Within TASK, substitutional P on the Si site with added H near the SiO2/Si(001) interface (distance from interface 1 into the Si: 3.7 Å) (remark: one site in one model; one charge is only metastable; the same calculation in HSE06 missed its lab check) is found to have an energy of the +2/0 charge transition level above the valence-band maximum of silicon of -0.07 eV.